Simulation summary

According to r2SCAN meta-GGA, GaCuSrN$_2$ (#156) has a bulk modulus of 120 GPa.
At the r2SCAN meta-GGA level, BeMg$_2$SiBPN$_6$ (#1) shows a bulk modulus of 221 GPa.
According to DFT (PBEsol), V3CoNi2Si3 (Amm2) has a bulk modulus of 215 GPa.
At the r2SCAN meta-GGA level, ScAsO$_4$ (#13) shows a bulk modulus of 194 GPa.
At the r2SCAN+U+rVV10 level, GaFeCuGeO$_6$ (#8) shows a bulk modulus of 155 GPa.
At the r2SCAN meta-GGA level, Ru$_3$Tc (#51) shows a bulk modulus of 337 GPa.
According to r2SCAN meta-GGA, Mn$_6$V$_2$Nb (#69) has a bulk modulus of 94 GPa.
According to r2SCAN meta-GGA, CaSi$_{10}$N$_{14}$ (#156) has a bulk modulus of 235 GPa.
At the r2SCAN+U level, Fe$_2$O$_3$ (#24) shows a bulk modulus of 172 GPa. Experiment gives Fe2O3 (corundum, R-3c) a bulk modulus of 206.6 GPa.
At the r2SCAN meta-GGA level, Nb$_2$OsK$_3$O$_9$ (#164) shows a bulk modulus of 200 GPa.
According to r2SCAN+U, Cu3FeRh4O9 (P1) has a bulk modulus of 130 GPa.
At the r2SCAN meta-GGA level, ZrAgNSe (#31) shows a bulk modulus of 91 GPa.
According to r2SCAN+U, AlMoB$_2$O$_6$ (#148) has a bulk modulus of 210 GPa.
According to r2SCAN+U, FeMoF6 (Imma) has a bulk modulus of 48 GPa.
At the r2SCAN meta-GGA level, Mg$_5$B$_3$O$_9$F (#62) shows a bulk modulus of 133 GPa.
According to r2SCAN+D4, W$_{26}$S$_{53}$ (#6) has a bulk modulus of 53 GPa.
According to r2SCAN meta-GGA, PtLa (#63) has a bulk modulus of 90 GPa.
At the r2SCAN+rVV10 level, SrNaSb (#189) shows a bulk modulus of 33 GPa.
According to r2SCAN+U, Ti$_{15}$YO$_{24}$ (#148) has a bulk modulus of 189 GPa.
At the r2SCAN+U level, V$_2$Sc$_4$Fe$_8$SrO$_{24}$ (#164) shows a bulk modulus of 162 GPa.
At the r2SCAN meta-GGA level, MoFeCsO$_5$ (#144) shows a bulk modulus of 18 GPa.
At the r2SCAN meta-GGA level, Zr$_5$N$_6$ (#63) shows a bulk modulus of 233 GPa.
At the r2SCAN meta-GGA level, ZnCo$_2$Si (#225) shows a bulk modulus of 214 GPa.
At the r2SCAN+rVV10 level, NaBi2InSe4 (R-3m) shows a bulk modulus of 42 GPa.